With HSE06 hybrid DFT, we obtain for Ga2BaTe4 [I422] a volume per atom of 35.6 Å3/atom. Calculations on LiCu [P4/nmm] with r2SCAN+rVV10 yield a volume per atom of 13.5 Å3/atom. Calculations on TlPa7O19 [P-6c2] with r2SCAN meta-GGA yield a net magnetization of 0.00 μ_B/atom. Calculations on the (21-31) surface of Ti6Ru7Be [R-3] with r2SCAN meta-GGA yield a surface energy per unit area of 3.24 J m⁻². With DD-r2SCANH with spin-orbit coupling, we obtain for Y3Rb2BO4N2 [R-3m] a difference between the lowest direct and fundamental band gaps (E_dir − Eg) in DD-r2SCANH of 0.28 eV. Calculations on Al6HgAg6O13 [R-3] with r2SCAN meta-GGA yield a crystal density of 6.84 g/cm^3, an energy relative to the most stable decomposition products of 49 meV per atom and a crystal binding energy relative to isolated atoms of 4.92 eV per atom. With r2SCAN+rVV10, we obtain for ZnHg15Ag8GdB7Se32 [P2] a crystal density of 7.28 g/cm^3, an energy relative to the most stable decomposition products of 67 meV per atom and a crystal binding energy relative to isolated atoms of 2.95 eV per atom. With r2SCAN meta-GGA, we obtain for Cu2ThSi2 [I4/mmm] a volume per atom of 16.5 Å3/atom. With r2SCAN+rVV10, we obtain for DyRbSe2(10-14) [R-3m] a surface energy per unit area of 0.47 J m⁻². With r2SCAN+U, we obtain for V3ScO9 [P-1] a crystal density of 3.72 g/cm^3 and an energy relative to the most stable decomposition products of 30 meV per atom. Calculations on SrCs2F4 [I4/mmm] with TDDFT on the F centre (PBE0, in an embedded cluster) yield an average TD-DFT excitation energy of the F-center absorption band of 2.52 eV, a TDDFT transition energy of the lowest F-center sub-band of 2.27 eV and a splitting of the F-center band components at the TD-DFT level of 0.72 eV. Calculations on Zr2ScBaN4 [R-3m] with r2SCAN meta-GGA yield an E_form of -1.75 eV per atom. Calculations on hexagonal lanthanum oxysulfide with HSE06 hybrid DFT yield a calculated E_gap of 4.13 eV. Calculations on ZrHf2C3 [Immm] with RPBE yield a N adsorption energy (RPBE) of -0.01 eV. With HSE06 hybrid DFT, we obtain for Ba7PoS6 [R-3] a calculated smallest direct gap of 2.81 eV and a calculated Eg (with SOC) of 2.22 eV. Calculations on WTa2O8 [Pma2] with HSE06 hybrid DFT yield a calculated smallest direct gap of 4.15 eV.